Simulation summary

When a zinc-blende InN(110) slab (7.1 Å thin film) is calculated with HSE06 hybrid DFT, the electron affinity χ is 4.60 eV. In the lab, InN (P63mc) shows an electron affinity of 5.8 eV (approximate value).

We ran DFT-LDA on the (11-20) face of akimotoite (MgSiO3) in R-3 (4.7 Å thin film) and found that its electron affinity χ is 3.09 eV.

We ran rev-vdW-DF2 on a scheelite LaNbO4(001) slab (5.9 Å thin film) and found that its electron affinity χ is 2.82 eV.

When a (10-10) film of ZnSe (about 14 Å thick, with S for the outermost Se) is calculated with GGA-PBEsol, the electron affinity χ is 4.10 eV.

We ran GGA-PBE on a 2D form of Sr2SbPSe6 (remark: doubtful) and found that its electron affinity χ is 4.52 eV.

When an ordered Zr0.25Hf0.75O2(100) slab in Cmmm (10.3 Å thin film) is calculated with GGA-PBEsol, the electron affinity χ is 4.40 eV.

When an ordered ZnS0.5Se0.5(11-20) slab in R3m (5.8 Å thin film) is calculated with r2SCAN+rVV10, the electron affinity χ is 3.56 eV.

When an ordered Si0.5Ge0.5O2(100) slab in Cmmm (6.1 Å thin film) is calculated with GGA-PBEsol, the electron affinity χ is 5.31 eV.

We ran PBE+D3 on a (110) slab of InSb (about 9 Å thick, with arsenic in place of the outermost antimony) and found that its electron affinity χ is 4.16 eV.

When the (010) surface of TiGeO4 in Cmmm (13.0 Å film) is calculated with GGA-PBE, the electron affinity χ is 6.32 eV.

We ran GGA-PBE on an ordered Sn0.5Ge0.25Si0.25(11-20) slab in P3m1 (H-passivated thin film, t = 8.6 Å) and found that its electron affinity χ is 3.67 eV.

When a 2D form of PtS2 in P-3m1 (1L) is calculated with GGA-PBE, the electron affinity χ is 4.32 eV.

When the (0001) surface of α-quartz SiO2 in P3221 (5.5 Å film) is calculated with GGA-PBEsol, the electron affinity χ is 4.74 eV. As measured, SiO2 (phase not stated) has an electron affinity of 0.9 eV.

We ran GGA-PBE on a TiSiO4(010) slab in Cmmm (15.9 Å thin film) and found that its electron affinity χ is 6.58 eV.

When a BaZnPF(100) slab in P4/nmm (8.3 Å thin film) is calculated with GGA-PBE, the electron affinity χ is 2.58 eV.

We ran HSE06 hybrid DFT on a 2D form of Bi3SbTe6 in Cm (2 layers thick) and found that its electron affinity χ is 4.30 eV.

We ran GGA-PBE on a beta-TaNO(001) slab (5.1 Å thin film) and found that its electron affinity χ is 4.59 eV.

We ran WC on a 2D form of GeS and found that its electron affinity χ is 3.44 eV.

When a 2D form of SnS2 is calculated with r2SCAN meta-GGA, the electron affinity χ is 5.15 eV.

We ran rSCAN on the (111) surface of diamond cubic Si in Fd-3m (6.3 Å film, hydrogen-capped) and found that its electron affinity χ is 3.46 eV.

When a Ga2Al2SbAs3(11-20) slab in R3m (4.1 Å thin film) is calculated with GGA-PBE, the electron affinity χ is 3.62 eV.

When a Cs2NiF6(110) slab in Fm-3m (9.4 Å thin film) is calculated with GGA-PBE, the electron affinity χ is 5.84 eV.

When a BAlAsSb(11-20) slab in P3m1 (7.5 Å thin film) is calculated with GGA-PBEsol, the electron affinity χ is 4.32 eV.

When a 2D form of BiSb3Se2Te4 in Pm (1L) is calculated with PBE+D3(BJ) (remark: doubtful), the electron affinity χ is 4.11 eV.